Calculated properties

The band of the bend of OH bonded to Si (mixed with the Si-O stretch of O bonded to Mo and Si; 2 modes per cell) at the reacting site before the step O-Mo(NMe2)3* → O-MoH(NMe2)2* + MeN=CH2 (earlier: Mo(NMe2)4 binds at O-H and loses NMe2 as HNMe2) on Q³ α-cristobalite SiO2(101) surface (4.9 SiOH nm⁻²) (slab model with a cell area of 1.6 nm²) was studied in rev-vdW-DF2 (remark: such values missed their lab check in r2SCAN+rVV10), where its mean harmonic wavenumber weighted by IR intensity equals 1019 cm⁻¹.